crystal	system	functional	⟨r(As–O_lig)⟩ [Å]	average arsenic–hydroxide bond distance [Å]	number of hydrogen bonds donated to outer-sphere water molecules	number of H-bonds accepted by the solute from the outer waters
[As(HO2)3(OH)3]⁻ dissolved in water	octahedral, singlet, ligand bound by 3 O, protonated at O ×3; ligand, in any protonation state: peroxide	B3LYP-D4/C-PCM with 12 explicit outer waters	1.898	1.831	3	8